compound; space group; theory; energy of adsorption of CO from the D4-corrected HSE06 hybrid functional [eV]
Zn₂BeTe₃(1 0 0) slab; Imm2, no. 44; the study of adsorption in HSE06+D4 (starting from r2SCAN+rVV10's structures); -0.36